{"formula": "TiTaMoRu", "sg": "F-43m", "case": "Hf substituting for Ta, 1 in 8", "xc": "r²SCAN", "density of electronic states g(E) within roughly 0.4 eV on either side of the Fermi level [states/eV per atom]": 0.693}
{"formula": "NbS2", "sg": "#160", "xc": "r²SCAN+D3(BJ)", "cell length a [Å]": 3.357, "lattice parameter c [Å]": 53.21, "ρ_calc [g/cc]": 4.519, "average nearest-neighbor distance [Å]": 2.471, "average spacing between adjacent layers [Å]": 5.912, "experimental value": "NbS2 (phase not stated): density 4.4 g/cm³"}
{"formula": "MgSc2B6", "sg": "P6/mmm", "case": "(10-10) surface, 4.7 Å film", "xc": "PBEsol", "work function Φ [eV]": 4.20}
{"formula": "KBr2Cl", "sg": "Cm", "case": "Te substituting for Br (3-fold site), 1 in 16", "xc": "r²SCAN", "net μ_spin per cell [μB]": 1, "maximum atom-resolved spin moment [μB]": 0.396}
{"formula": "W6SeS3", "sg": "#38", "xc": "PET-OMat-S (machine-learned potential)", "remark": "doubtful: it includes the strain energy of another functional's geometry", "enthalpy of mixing ΔH_mix from the I4/mmm end members W3S2 and W3Se2 [meV atom⁻¹]": 0.673}
{"formula": "magnetite (Fe3O4)", "sg": "#227", "case": "Si on the O site (SiO), Si doping level: 12.5%", "xc": "r²SCAN", "remark": "doubtful: the run may have ended in a false, metastable or unconverged electronic or spin state", "density of electronic states g(E) within roughly 0.4 eV on either side of the Fermi level [states/eV per atom]": 0.675, "spin polarisation near the Fermi level [%]": -56.74, "net μ_spin per cell [μB]": 23.93, "maximum atom-resolved spin moment [μB]": 3.822}
{"formula": "Y8NSe3S3", "sg": "#166", "case": "neutral S on the Se site (SSe), relative to the pure elements, supercell of 30 atoms", "xc": "HSE06", "remark": "doubtful: it includes the strain energy of another functional's geometry", "defect formation energy [eV]": -0.40}
{"formula": "TiMo3STe7", "sg": "#6", "xc": "r²SCAN+rVV10", "cell length a [Å]": 6.149, "lattice parameter b [Å]": 3.524, "lattice parameter c [Å]": 13.97}
{"formula": "(11-20)-oriented RbLi2InCl6 surface", "sg": "#148", "case": "d_slab = 9.6 Å", "xc": "r²SCAN", "specific surface energy [J/m²]": 0.23}
{"formula": "(001)-oriented SrBiAs surface", "sg": "#63", "case": "d_slab = 8.7 Å", "xc": "HSE12", "calculated E_gap [eV]": 0.00}
{"formula": "scheelite LuPO4", "case": "neutral Lu vacancy (VLu), relative to the pure elements, supercell of 24 atoms", "xc": "SOGGA11", "remark": "doubtful: it includes the strain energy of another functional's geometry", "defect formation energy [eV]": 12.79}
{"formula": "MoTe2", "sg": "P63mc", "case": "sheet, 1 layer", "xc": "LDA", "energy of cleavage [J/m²]": 0.19}
{"formula": "Sc2BiSe", "sg": "#166", "xc": "r²SCAN+D3(BJ)", "density of electronic states g(E) within roughly 0.2 eV on either side of the Fermi level [states/eV per atom]": 0.512, "mean Fermi velocity ⟨vF⟩ [10⁵ m/s]": 4.412}
{"formula": "TiNb2AlC3", "sg": "#160", "case": "Ta on the Nb site (TaNb) (6-fold site), substitution level 1/8", "xc": "PBEsol", "density of electronic states g(E) within roughly 0.4 eV on either side of the Fermi level [states/eV per atom]": 0.433}
{"formula": "Ca2RuZn3", "sg": "R-3m", "case": "Sr substituting for Ca, 1 in 8", "xc": "HSE06", "substitutional energy [eV]": 0.53}
{"formula": "V3Ag2SbS6", "sg": "#157", "xc": "LDA", "density of electronic states g(E) within roughly 0.4 eV on either side of the Fermi level [states/eV per atom]": 0.538}
{"formula": "LaIrCoP2", "sg": "I-4m2", "xc": "r²SCAN+SOC", "density of electronic states g(E) within roughly 0.4 eV on either side of the Fermi level [states/eV per atom]": 0.587}
{"formula": "BaLa3Te4", "sg": "Cmmm", "xc": "vdW-DF3-opt2", "calculated E_gap [eV]": 0.00}
{"formula": "WAl3", "sg": "#25", "case": "Mn on the W site (MnW), substitution level 1/8", "xc": "HSE06", "remark": "doubtful: the cell isn't fully relaxed", "density of electronic states g(E) within roughly 0.4 eV on either side of the Fermi level [states/eV per atom]": 0.247, "spin polarisation near the Fermi level [%]": -16.18, "net μ_spin per cell [μB]": 3.181, "maximum atom-resolved spin moment [μB]": 3.849}
{"formula": "Al3PO7", "sg": "#160", "case": "neutral H interstitial (H(i)), relative to the pure elements, supercell of 33 atoms", "xc": "OFR2", "defect formation energy [eV]": 4.26}
{"formula": "Hf2In5", "case": "thin (100)-oriented layer, roughly 10 Å in thickness, outermost In sites occupied by Mg", "xc": "r²SCAN", "work function Φ [eV]": 3.67}
{"formula": "Sr3YPd8", "sg": "#8", "xc": "r²SCAN", "cell length a [Å]": 9.563, "lattice parameter b [Å]": 5.521, "lattice parameter c [Å]": 9.562}
{"formula": "Cd2Zn2S3Te", "sg": "#156", "case": "Se on the Te site (SeTe) (next to 1 Cd and 3 Zn), substitution level 1/6", "xc": "HISS", "remark": "doubtful", "calculated widest DOS gap near the Fermi level EF [eV]": 0.757}
{"formula": "CoCuSn4", "sg": "P4/mmm", "xc": "PBEsol", "density of electronic states g(E) within roughly 0.4 eV on either side of the Fermi level [states/eV per atom]": 0.463}
{"formula": "Zr2Ti2CrN5", "sg": "I4/mmm", "xc": "rMS-RPBEl", "density of electronic states g(E) within roughly 0.2 eV on either side of the Fermi level [states/eV per atom]": 0.386, "spin polarisation near the Fermi level [%]": -0.28, "maximum atom-resolved spin moment [μB]": 2.742}
{"formula": "WMnFeAl", "sg": "#216", "case": "neutral Al vacancy (VAl), supercell of 32 atoms", "xc": "HSE06", "density of electronic states g(E) within roughly 0.4 eV on either side of the Fermi level [states/eV per atom]": 0.433, "spin polarisation near the Fermi level [%]": -36.95, "net μ_spin per cell [μB]": 39.55, "maximum atom-resolved spin moment [μB]": 3.487}
{"formula": "Ba5Bi2O2", "sg": "C2/m", "case": "(001) surface, 15.5 Å film", "xc": "MS0", "calculated lowest direct bandgap [eV]": 1.151}
{"formula": "(10-11)-oriented SrAg2Te2 surface", "sg": "#164", "case": "d_slab = 7.1 Å", "xc": "N12", "electron affinity χ [eV]": 2.91}
{"formula": "(110)-oriented Zr4NbZn5 surface", "sg": "#123", "case": "d_slab = 7.1 Å", "xc": "r²SCAN", "density of electronic states g(E) within roughly 0.2 eV on either side of the Fermi level [states/eV per atom]": 0.946}
{"formula": "RhPt2Al3", "case": "thin (110)-oriented layer, roughly 8 Å in thickness, outermost Al sites occupied by Ti", "xc": "HSE06", "work function Φ [eV]": 4.45}
{"formula": "CrSiTe3", "sg": "#148", "case": "Ge on the Si site (GeSi), substitution level 1/6", "xc": "SCAN", "remark": "doubtful: it includes the strain energy of another functional's geometry", "substitutional energy [eV]": 0.13}
{"formula": "(001)-oriented ZrIr surface", "sg": "#63", "case": "d_slab = 8.6 Å", "xc": "HSE06", "calculated E_gap [eV]": 0.00}